{"compound": "otherwise bare GaAs(110)", "system": "reaction Al(CH3)2* → AlCH3* + CH3* (decomposition of an adsorbed fragment; the group's CH3 moves to a surface Ga atom that is bonded to its site, and its Al atom bonds to a surface As atom that is two bonds from its site) at two bonded surface atoms (Ga-CH3 and As-Al(CH3)2), 1.35 nm² surface cell", "method": "r2SCAN+rVV10", "remark": "the surface rearranged as it relaxed", "Bader partial charge of the reacting arsenic atom at the transition state [e]": -1.16, "Bader partial charge of the reacting gallium atom at the transition state [e]": 0.80, "Bader partial charge of the reacting aluminum atom at the transition state [e]": 2.19, "Bader partial charge of the reacting carbon atom at the transition state [e]": -0.47}
{"compound": "clean InAs (110)", "system": "reaction GaCl3(g) → GaCl2* + Cl* (dissociative adsorption; GaCl2 goes to the As atom and Cl to the In atom) at two bonded surface atoms (bare In and bare As), 1.57 nm² surface cell", "method": "r2SCAN+rVV10", "Bader partial charge of the reacting arsenic atom at the transition state [e]": -0.76, "Bader partial charge of the reacting indium atom at the transition state [e]": 1.00, "Bader partial charge of the reacting gallium atom at the transition state [e]": 1.24, "Bader partial charge of the reacting chlorine atom at the transition state [e]": -0.65}